First-principles data

amorphous multicomponent oxide with In, Ga and Zn cations in a mole ratio of 4:1:1, Ga atom (with a share of the trapped electrons; neighbours O at 1.94, 1.95, 1.97 and 2.19 Å; nearest metal In at 2.81 Å; 1.69 Å from the defect) at an O vacancy holding one H (charge -1; as H on metal; the missing O was bonded to 3 In and 1 Zn; nearest metals Ga at 1.7 Å, In at 1.7 Å, In at 2.5 Å, In at 2.9 Å and Zn at 3.2 Å) by r2SCAN ΔSCF (remark: not checked against measurements; a learned potential made the glass; metals trap two of the electrons, and in HSE06 such forms are almost never as stable as charge +1; without the cell's charged background, about 0.2 eV higher per unit of positive charge) -> gallium 2p core-level binding energy minus its mean value in the film without defects -0.42 eV
α-cristobalite SiO2(101) surface with 4.9 single silanols/nm², etch step (*O)2HfF2 + HCl(g) → (*O)HfClF2···*OH (HCl adding across the Hf-O back bond; once the site has reacted with 1 HF; Hf in place of the reacting Si atom; the site also has a dative bond to *OH), 1.63 nm² cell by RPBE//r2SCAN+rVV10 (remark: not checked against measurements) -> energy change on adsorption of the intact reactant (negative if bound) 0.05 eV, energy change on forming the product from the separated reactants -0.05 eV, reaction energy ΔE at the best site identified (product minus isolated reactants) -0.16 eV
Ga-O bond breaking by HF(aq) in Ga2O3 modeled as a GaF2(H2O)-OGa(OH)2(H2O) cluster, 3 further explicit waters, etchant at 1 mol/L, a path on which the metal first binds the new group by ωB97M-V/SMD//B3LYP-D4 (remark: this method missed its lab check; the metal has fewer neighbors than in many solids, so may react far more easily than its film; the metal may hold too few waters; ωB97M-V's barriers on metals are below measured ones; forms with a further bridge, which can be much lower, were left out) -> electronic part (gas phase) of the Gibbs activation barrier at 25 °C 13.7 kJ mol⁻¹, continuum solvation correction ΔΔG_solv to the free-energy barrier at 25 °C 8.0 kJ mol⁻¹, contribution of the zero-point energy change to the free energy of activation at 25 °C -2.2 kJ mol⁻¹, thermal enthalpy contribution to the Gibbs free energy of activation at 25 °C -1.5 kJ mol⁻¹, entropic component of the activation free energy (−TΔS, 25 °C) 2.6 kJ mol⁻¹
the reaction CH2NH* → CH2* + NH* on Si-terminated Mo5Si3(110) by rev-vdW-DF2 (remark: not checked against measurements) -> reaction energy for separately adsorbed reactants and products -0.43 eV
low-density amorphous InGaZnO4 (5.53 g/cm³), Ga atom (with a share of the trapped electrons; neighbours O at 1.88, 1.93 and 1.95 Å; nearest metal Zn at 2.55 Å; 1.63 Å from the defect) at an O vacancy (charge 0; the missing O was bonded to 1 In, 1 Ga and 2 Zn; nearest metals Ga at 1.6 Å, Zn at 1.8 Å, In at 2.2 Å, Zn at 2.6 Å and Ga at 3.5 Å) by LAK on r2SCAN geometries (remark: such values missed their lab check; a learned potential made the glass) -> C_Q(⁷¹Ga) -26.4 MHz, electric-field-gradient (EFG) asymmetry η 0.66
gaseous Ga(OMe), name: methoxogallium by ωB97M-V without VV10//ωB97X-D3(BJ) (remark: not checked against measurements) -> mean static electronic polarisability 7.76 Å3
monoclinic ZrO2 [P2_1/c], vacancy-hydrogen pair (V_O–H_i), charge +1, on the O site with 3 Zr at 2.05 to 2.16 Å by r²SCAN (remark: the H fills the vacancy) -> Zr Bader charge (one atom, 2.1 Å from the defect center) 2.60 e, avg. Bader charge (2 Zr sites, 2.2 Å from defect center) 2.62 e, O Bader charge (one atom, 2.4 Å from the defect center) -1.36 e, O Bader charge (one atom, 2.5 Å from the defect center) -1.30 e, avg. Bader charge (2 O sites, 2.7 Å from defect center) -1.31 e, avg. Bader charge (2 O sites, 2.8 Å from defect center) -1.30 e
third transition state in the aqueous cleavage of the Ge-Ge bond of GeF3-GeH3 (a cluster model of germanium) by water, 3 further explicit waters, in pure water, associative path; at this point: Ge-Ge breaks and 2 H transfers by ωB97M-V/SMD//B3LYP-D4 -> Wiberg index of the scissile Ge–Ge bond to the leaving group 0.09, intrinsic atomic orbital (IAO) charge on the Ge center 1.86 e, IAO charge q(Ge) of the leaving atom -0.31 e
cobalt silicide CoSi [P2_13], randomly distributed N interstitials, 12.0 per 100 lattice sites by PBEsol (remark: not fully relaxed) -> typical spacing from one nitrogen atom to the closest other nitrogen atom 2.89 Å, typical interatomic distance from nitrogen to the closest cobalt atom 1.87 Å, typical interatomic distance from nitrogen to the closest silicon atom 1.74 Å, typical spacing from one cobalt atom to the closest other cobalt atom 2.62 Å, typical interatomic distance from cobalt to the closest silicon atom 2.26 Å, typical spacing from one silicon atom to the closest other silicon atom 2.63 Å
interstitial hydrogen in amorphous indium gallium oxide (In:Ga = 2:1), 180-atom sample no. 4, Fermi level at the conduction band minimum, against ½H2 by r²SCAN (remark: a learned potential made the glass; not checked against measurements; the trap may ionise in a larger cell; includes a lasting rearrangement of the glass) -> E_form at the most stable site (OH beside 2 trapped e⁻, q = -1) 0.51 eV
TaAl3 [I4/mmm], D022 structure, in tension along [001], other stresses relaxed by PBEsol (remark: the same calculation in r2SCAN missed its lab check; in r2SCAN an instability sets in before the peak) -> ideal tensile strength (ITS, first local maximum in true stress) 31.6 GPa
nickel silicide NiSi [Pnma], Si_Ni–V_Ni defect complex by RPBE (remark: the same calculation in r2SCAN missed its lab check on diffusion in compounds; a lower path may exist) -> migration energy along a 2.10 eV, Qa (E_f + Em), stoichiometric crystal at 300 °C 5.26 eV, Em (∥ a) from the lowest metastable minimum on the path 2.00 eV, migration barrier along b 1.82 eV, total diffusion barrier along the b axis including defect formation, at stoichiometry and 300 °C 4.98 eV, migration barrier along the b axis relative to the lowest metastable state on the path 1.72 eV
S substituting for Co at the coincidence interface of Si-terminated CoSi2(111) with Ta-terminated WC-type TaN(0001), substituting for Co 0.7 Å from the interface plane, one solute atom per 0.86 nm², matched at 7:12 surface cells, rotated by 10.9°, TaN strained by -2.2% and -2.2% by r²SCAN (remark: not checked against measurements; an idealized interface, with no sites tried inside the TaN) -> segregation energy from substitutional solution in the CoSi2 bulk (negative when the solute is bound) 1.31 eV
Dy-substituted wurtzite GaN (8.33% cation-site substitution), stress-free, one quasi-random Ga44Dy4N48 cell by PBEsol (remark: not checked against measurements) -> vL along c at constant D 7.13 km/s
H2S on TiN(111) terminated by a complete O layer in the following N positions, with H on one third of the O, coverage 1.08 per nm², intact by r2SCAN+rVV10 (remark: an idealized termination) -> shortest donor-H-to-acceptor distance in S-H···O hydrogen bonds from the adsorbate 2.17 Å, largest change in d(S–H) from the free to the adsorbed molecule 0.010 Å
C2H5* dissociation to CH3* + CH2* on TaSi2(10-12)-Si by harmonic transition-state theory on rev-vdW-DF2 (remark: this method missed its lab check on barriers; the surface itself rearranges) -> log10(k_rev/s⁻¹) at 300 °C, per site at unit coverages -3.7